Calculated properties

r2SCAN+U gives LiCo₂F₆ (C2) an energy of formation of -2.41 eV/atom.

DFT (PBEsol) gives NbNiC (P4/nmm) a shear modulus of 134 GPa and a Young's modulus of 341 GPa.

r2SCAN+rVV10 predicts that In3AsS6 (C2/m) has an energy of formation of -0.60 eV/atom.

r2SCAN+rVV10 predicts that La₂CoSb₃ (P4/nmm) has an energy of formation of -0.91 eV/atom.

r2SCAN+rVV10 predicts that PtGaTaTe5 (P-3m1) (remark: the magnetic order is undecided) has a largest atomic moment of 0.37 μB, a magnetisation of 0.00 T, a size of the spin polarisation at Fermi level of 0.00 % and a lead of parallel spins over the best other order of 0.0 meV per magnetic atom.

r2SCAN meta-GGA predicts that Sm₂YCuO₅ (P2₁/m) has a volume of 14.9 Å³/atom.

r2SCAN meta-GGA predicts that Pd2Al3O7 (P3) has a bulk modulus of 207 GPa.

r2SCAN meta-GGA predicts that a (210)-oriented aluminum orthophosphate surface (Fd-3m) has an ionization energy of 8.36 eV.